Q: What does DFT-HSE06 give for a (100) slab of Ba2IrO5 [Pnma] (outermost layer Ba (out of BaIr), subsurface 2 O, O, Ir (out of BaIr) and BaO, from the bulk band edges)?
A: The VBM depth below vacuum is 5.61 eV.